DFT results

With DD-RSH-CAM, we obtain for Mn substituting for Cd in zinc-blende cadmium monosulfide a distance from the Mn atom to its nearest neighbour, S (charge 0) of 2.49 Å and a displacement of the Mn atom from the lattice site (charge 0) of 0.02 Å.